- H-covered Si(110), reaction H* + H* → H2(g) (recombinative desorption) at two bonded surface atoms (Si-H and Si-H), 1.25 nm² cell: RPBE//r2SCAN+rVV10 (remark: r2SCAN+rVV10 missed its lab check on barriers) activation energy Ea 2.72 eV, reverse activation energy from the adsorbed products 0.81 eV
- α-quartz SiO2(0001) with 9.7 geminal silanols per nm², etch step (*O)2SiCl2 + HF(g) → (*O)SiCl2F + *OH (HF breaking the Si-O back bond), 1.44 nm² cell: HSE06-D3(BJ)//r2SCAN+rVV10 (remark: r2SCAN+rVV10 missed its lab check on barriers) forward barrier from the adsorbed state 1.65 eV, transition-state energy minus the sum of the isolated reactant energies 1.21 eV, reverse barrier height 1.05 eV
- otherwise H-saturated Si(001)(2×1), reaction SnH3* → SnH* + H2(g) (elimination from an adsorbed fragment; the group's H leaves with one of its own H atoms) at the two atoms of one dimer (Ge-SnH3 and Ge-H), A = 2.36 nm² per surface cell: ωB97M-V//r2SCAN+rVV10 with a CCSD(T) cluster correction (remark: not checked against measurements; a higher saddle may lie on the way; the surface rearranged as it relaxed) activation energy Ea 1.47 eV, reverse activation energy from the adsorbed products 0.94 eV
- β-Si3N4(0001) with 6.0 NH2 and 6.0 NH per nm², etch step (*N)2(*NH)Si(NH2) + HF(g) → (*N)2(*NH)SiF + NH3(g) (HF replacing NH2), 1.50 nm² cell: HSE06-D3(BJ)//r2SCAN+rVV10 (remark: r2SCAN+rVV10 missed its lab check on barriers) activation energy Ea, referenced to the adsorbed state 1.12 eV, relative energy of the transition state, with the separated reactants as zero 0.40 eV, reverse activation energy from the adsorbed products 1.60 eV